First-principles data

the reaction CH3C(O)NC* + O* → CH2C(O)NC* + OH* on Ru(10-15) by optB88-vdW//rev-vdW-DF2 (remark: not checked against measurements) => reaction energy for separately adsorbed reactants and products 0.20 eV
non-crystalline In–Ga–Zn oxide with [In]:[Ga]:[Zn] = 3:1:2, O atom (bonded to 3 In and 1 Zn; 3.34 Å from the defect) at an O vacancy holding one H (charge +1; as H on metal; the missing O was bonded to 3 In and 1 Ga; nearest metals In at 2.0 Å, In at 2.2 Å, In at 2.3 Å, Ga at 2.8 Å and Zn at 3.2 Å) by HSE06 on r2SCAN geometries (remark: such values missed their lab check; a learned potential made the glass) => nuclear quadrupole coupling constant C_Q of ¹⁷O 4.20 MHz
am-W39Si23N38, spin-degenerate, interatomic distances up to the covalent bond length sum r_A + r_B plus 0.45 Å by DFT-r2SCAN (remark: a learned potential made the glass) => mean N–Si separation of neighbouring atoms 1.76 Å, mean Si-Si bond length 2.52 Å, mean N–W separation of neighbouring atoms 2.13 Å, mean Si–W separation of neighbouring atoms 2.72 Å, mean W-W bond length 3.00 Å
amorphous In-Ga-Zn oxide (In:Ga:Zn = 1:1:2), In atom (bonded to 6 O; 3.31 Å from the defect) at interstitial H (charge +1; as a hydroxyl; nearest metals Zn at 2.5 Å, Zn at 2.6 Å, Zn at 2.6 Å, Zn at 2.9 Å and Zn at 3.0 Å) by HSE06 on r2SCAN geometries (remark: such values missed their lab check, which had only other elements; a learned potential made the glass; includes a lasting rearrangement of the glass) => ¹¹⁵In NMR quadrupolar coupling parameter C_Q -256 MHz
non-crystalline Ga-Zn oxide of metal composition Ga:Zn = 2:1, Ga atom (neighbours O at 1.86, 1.87, 1.94, 1.95 and 2.21 Å; nearest metal Ga at 2.73 Å; 2.01 Å from the defect) at an O vacancy holding one H (charge 0; as H on metal; the missing O was bonded to 2 Ga and 1 Zn; nearest metals Ga at 1.9 Å, Ga at 2.0 Å, Zn at 2.1 Å, Ga at 2.6 Å and Zn at 3.1 Å) by LAK on r2SCAN geometries (remark: not checked against measurements; a learned potential made the glass; the isotropic part lacks core polarization; this form is never the stable one in HSE06) => ⁶⁹Ga isotropic hyperfine coupling constant 92.0 MHz, smallest-magnitude ⁶⁹Ga A-tensor principal value 88.0 MHz, ⁶⁹Ga hyperfine coupling A_yy (intermediate-magnitude principal value) 89.0 MHz, gallium-69 principal hyperfine parameter A of largest magnitude 99.0 MHz
a 2-atom Ti cluster on a free monolayer of MoS2, with one top S in 16 missing, lowest form found, unreacted with the surface by rev-vdW-DF2 (remark: the same calculation in r2SCAN+rVV10 missed its lab check; each separated part has a vacancy of its own; rests on an intact structure that is metastable against reacting with the surface; the flat form isn't level) => E_b/n relative to isolated adatoms (positive = attractive) -1.09 eV, reaction energy for cluster(N) → cluster(N−1) + isolated adatom, all adsorbed -2.18 eV
HfO2 in the tetragonal P42/nmc structure with Sr replacing 6.25% of the cations, charge-balanced by vacancies on 3.12% of the O sites, zero stress, one Hf30Sr2O62 special quasirandom structure (SQS) by r2SCAN+rVV10 (remark: the tetragonal cell is distorted, and is tetragonal only on average) => calculated density 10.104 g/cm^3, effective polar-mode frequency 227 1/cm
gas-phase dissociative ionization e⁻ + Mo(tBu)F5 → MoF5 + tBu⁺ + 2 e⁻ by r2SCAN-D4//ωB97X-D3(BJ) (remark: not checked against measurements) => thermochemical onset at 0 K 7.88 eV
the aqueous cleavage of the Si-Si bond of Si(SiH3)F2-SiH3 (a cluster model of silicon) by water (helped by HF), 3 further explicit waters, etchant at 1 mol/L, associative path by DLPNO-CCSD(T)/CBS//B3LYP-D4 plus ωB97M-V/SMD solvation (remark: this method missed its lab check; the change with temperature is unreliable) => log10 k (Eyring, per bond, k in s⁻¹, 80 °C, 1 M etchant) -5.2
aqueous half-reaction [MoCl2(OH)3(H2O)]⁻ + H⁺ + e⁻ ⇌ [MoCl2(OH)2(H2O)2]⁻ by PBE0-D3(BJ)/SMD//B3LYP-D4 with 12 explicit outer waters (remark: the method's mean absolute error on like measurements is 0.19 V) => E° vs SHE 0.02 V
the reaction SiI2CH3* → CH3* + SiI2* on Si-terminated hexagonal MoSi2(10-11) by r2SCAN+rVV10//rev-vdW-DF2 (remark: not checked against measurements; the surface itself rearranges) => reaction energy for separately adsorbed reactants and products -0.40 eV
hydroxylated monoclinic HfO2(001) with a bridging OH coverage of 7.6 per nm², etch step HF(g) → F (on 1 Hf) + H (on 1 O) (HF splitting its H-F bond, starting over Hf and O), 1.06 nm² surface cell by RPBE//r2SCAN+rVV10 (remark: not checked against measurements) => reaction energy from the separated reactants to the product -0.93 eV
low-density a-InGaZnO4 model with ρ = 4.75 g·cm⁻³, Zn atom (bonded to 2 O; to 3 O without the defect; 1.61 Å from the defect) at an O vacancy (charge 0; the missing O was bonded to 2 In and 1 Zn; nearest metals Zn at 1.6 Å, In at 1.9 Å, In at 2.5 Å, Ga at 3.0 Å and Ga at 3.5 Å) by LAK on r2SCAN geometries (remark: such values missed their lab check; a learned potential made the glass) => nuclear quadrupole coupling constant C_Q of ⁶⁷Zn 45.6 MHz
gas-phase dissociation Ru(C2Me2)(CO)3 → Ru(CO)3 + MeC≡CMe, C2Me2: 2-butyne by r2SCAN-D4//ωB97X-D3(BJ) (remark: not checked against measurements) => D_0 2.06 eV
atomic O adsorbed on bare anatase TiO2(101), 0.86/nm² coverage by RPBE-D3//r2SCAN+rVV10 (remark: not checked against measurements) => adsorption energy (negative if bound) -1.99 eV, binding energy relative to ½ O2 (negative = more stable than ½ O2) 0.91 eV
a-SiO2 (4.1 OH/nm²), N atom (in a molecule with no bond to the surface; bonded to 2 C and Ta; one of 4 alike) of intact adsorbed Ta(NMe2)5, adsorption density 0.69 nm⁻² by HSE06 ΔSCF on r2SCAN+rVV10 geometries (remark: its lab check passed, but had no case like this; one small patch, and a learned potential made the glass; the surface is metastable, as it has a lower form; at best metastable, as a reacted form is lower) => N 1s XPS binding energy referred to the vacuum level of the surface before adsorption and calibrated to a single measured peak 402.78 eV